Crystal; Space group; Case; Method; Remark; Directionally averaged κL at 300 K from the r2SCAN+U phonon BTE with one element's mass altered [W/(m K)]; Largest principal value of the r2SCAN+U BTE lattice thermal conductivity tensor at 300 K after mass substitution on one element [W/(m K)]; Lattice thermal conductivity along the least conductive direction at 300 K (BTE, r2SCAN+U, atomic mass of one element modified) [W/(m K)]; Ratio of highest to lowest directional lattice thermal conductivity at 300 K from the Boltzmann transport equation with r2SCAN+U and a modified atomic mass for one element; r2SCAN+U BTE mean phonon thermal conductivity κph at 300 K with no isotope disorder and the mass of one element substituted [W/(m K)]; κL along a at 300 K (r2SCAN+U BTE, one element's mass changed) [W/(m K)]
γ-Fe2WO6; -; temperature: 300, mass of: W, mass: 55.9; Boltzmann equation in r2SCAN+U, with W's mass set to 55.9; without scattering by spins; 5.28; 6.57; 4.07; 1.61; 5.30; 5.20
CuCrO2; R-3m, no. 166; temperature: 300, mass of: Cr, mass: 69.7; Boltzmann equation in r2SCAN+U, with Cr's mass set to 69.7; without scattering by spins; 59.99; 68.14; 55.92; 1.22; 61.65; 55.92
CaNb4VO12; P1, no. 1; temperature: 300, mass of: Ca, mass: 24.3; Boltzmann equation in r2SCAN+U, with Ca's mass set to 24.3; without scattering by spins; 3.61; 4.29; 2.84; 1.51; 3.61; 4.18
Ni2GeO4; Fd-3m; temperature: 300, mass of: Ge, mass: 28.1; Boltzmann equation in r2SCAN+U, with Ge's mass set to 28.1; without scattering by spins; 33.81; 33.81; 33.81; 1.00; 34.76; 33.81
GdCuW2O8; P-1, no. 2; temperature: 300, mass of: Cu, mass: 7.0; Boltzmann equation in r2SCAN+U, with Cu's mass set to 7; without scattering by spins; 1.54; 1.77; 1.32; 1.34; 1.55; 1.38
AuCrO4; P-1, no. 2; temperature: 300, grain: 50, mass of: Au, mass: 52.0; Boltzmann equation in r2SCAN+U, with Au's mass set to 52; without scattering by spins; 11.79; 14.58; 7.07; 2.06; 11.81; 10.55
inverse spinel NiFe2O4; Imma; temperature: 300, mass of: Ni, mass: 6.9; Boltzmann equation in r2SCAN+U, with Ni's mass set to 6.9; without scattering by spins; 28.10; 29.39; 25.83; 1.14; 28.23; 29.08
CdNi2O4; I41/amd, no. 141; temperature: 300, mass of: Cd, mass: 24.3; Boltzmann equation in r2SCAN+U, with Cd's mass set to 24.3; without scattering by spins; 10.50; 11.58; 8.33; 1.39; 10.61; 11.58
LaMnGaO5; Pbam, no. 55; temperature: 300, mass of: La, mass: 209.0; Boltzmann equation in r2SCAN+U, with La's mass set to 209; without scattering by spins; 12.10; 12.37; 11.70; 1.06; 12.19; 11.70
PbCr2SeO8; Cmmm, no. 65; temperature: 300, mass of: Se, mass: 127.6; Boltzmann equation in r2SCAN+U, with Se's mass set to 127.6; without scattering by spins; 15.59; 18.62; 12.45; 1.50; 15.77; 15.69
MgNi4O8; R-3m, no. 166; temperature: 300, mass of: Mg, mass: 96.0; Boltzmann equation in r2SCAN+U, with Mg's mass set to 96; without scattering by spins; 20.81; 27.01; 8.40; 3.22; 22.07; 27.01
gamma-Ni2SiO4; -; temperature: 300, mass of: Si, mass: 72.6; Boltzmann equation in r2SCAN+U, with Si's mass set to 72.6; without scattering by spins; 29.74; 29.74; 29.74; 1.00; 30.44; 29.74